First-principles data

WMoN (P4/nmm), on the lattice of VMoN by PBEsol (remark: without LO-TO splitting) → highest Γ-point phonon frequency 607 cm-1
Rb2ZrCl2I4 (C2/m), +1% biaxial strain in the (001) plane by PET-OMAD-S (machine-learned potential) (remark: without LO-TO splitting) → highest Γ-point phonon frequency 308 cm-1
Mg3HgS4 (P-43m) by PET-OMAD-S (machine-learned potential) (remark: without LO-TO splitting) → highest Γ-point phonon frequency 342 cm-1
MgY2SiN4 (I-42m, no. 121) by r2SCAN+D3(BJ)-ATM (remark: without LO-TO splitting) → highest Γ-point phonon frequency 754 cm-1